{"compound": "Sr2Pt3Ga4Sn", "space_group": "P-4m2", "method": "r2SCAN meta-GGA", "E_form [eV per atom]": -0.81}
{"compound": "Ba2Sr3Sb3", "space_group": "P63/mcm", "method": "r²SCAN+rVV10", "electronic density of states N(EF) with SO coupling [per eV per atom]": 0.12}
{"compound": "LaIr₂Si", "space_group": "Cmcm", "method": "r2SCAN meta-GGA", "⟨V_Bader⟩(La) [Å^3]": 19.6, "⟨V_Bader⟩(Ir) [Å^3]": 23.1, "⟨V_Bader⟩(Si) [Å^3]": 10.2}
{"compound": "Na₂NpSnO₆", "space_group": "P2₁/c", "method": "r2SCAN meta-GGA", "electron m* (∥ b) [m_e]": 1.4, "me* along a [m_e]": 2.1, "me* (⊥ ab) [m_e]": 5.2}